Simulation summary

Within MACE-MPA-0 (machine-learned potential), tetragonal Au₁₀HfTiZn₈ (I4/mmm, #139) is found to have an E_form of -0.27 eV per atom.
Y2Co3Rh (R-3m) was studied in MACE-MPA-0 (machine-learned potential) (remark: not the ground state), where its E_form equals -0.34 eV per atom.